First-principles data

Calculations on TlAsF₆ (R-3) with GGA-PBEsol (remark: without LO-TO splitting) yield a maximum zone-center phonon frequency (no LO-TO splitting) of 642 cm-1.

With PET-MAD-S 1.6 (machine-learned potential), we obtain for CsRbCa₂Sb₂ (P4mm) an elastic stiffness constant C44 of 7.49 GPa, a Poisson's ratio (Hill) of 0.255, a longitudinal sound speed in the polycrystalline material of 3.017 km/s, a polycrystalline transverse sound velocity of 1.731 km/s and a ΘD (elastic) of 164.4 K.

Calculations on HfPt₂S₂Se₄ (C2/m) with SCAN+rVV10 yield a formation energy from the elements of -0.88 eV per atom.

With r2SCAN+D3(BJ)-ATM, we obtain for LuGaO₃ (R32) (on the lattice of ScGaO3) a theoretical smallest valence-to-conduction band gap at the same k-point of 4.351 eV.

Calculations on Sn₂CGe (Fmm2) with r2SCAN meta-GGA yield a formation energy from the elements of 0.57 eV per atom.

Calculations on CdSnSeO₆ (P312) with HLE16 yield an electron band mass of 0.37 m_e.

Calculations on BaCaZnAs₂ (Cmc2₁) with AK13 yield an electron band mass of 0.39 m_e.

With HSE06 hybrid DFT, we obtain for Ti₂Al₃ (C2/m) (remark: without LO-TO splitting) a maximum zone-center phonon frequency (no LO-TO splitting) of 345 cm-1.

With BLYP, we obtain for CSi3Ge4 (R3m) a cell volume per atom of 20.8 Å3/atom.

With N12, we obtain for SrCr₂C₂ (I4/mmm) a softest optical mode frequency at q = 0 (negative if unstable) of 100.7 cm-1.

Calculations on KRb₂P (Fm-3m) with MN15 yield a cell volume per atom of 35.6 Å3/atom.

Calculations on HfAuAl (P-6m2) with RPA@r2SCAN yield a formation energy from the elements of -0.52 eV per atom.

Calculations on K₂TlPBr₆ (R-3) with DD-RSH-CAM yield a theoretical smallest valence-to-conduction band gap at the same k-point of 2.550 eV.

Calculations on BaCa₅HfO₈ (Immm) with r2SCAN meta-GGA yield an electron band mass of 0.69 m_e.

With r2SCAN meta-GGA, we obtain for MgMoSe₄ (C2/c) (-1.5% biaxial strain in the (010) plane) a theoretical bandgap energy of 0.00 eV.

Calculations on Al₂S₂Se (Cc) with r2SCAN meta-GGA (remark: doubtful: two programs disagree under PBEsol) yield a cell volume per atom of 23.3 Å3/atom.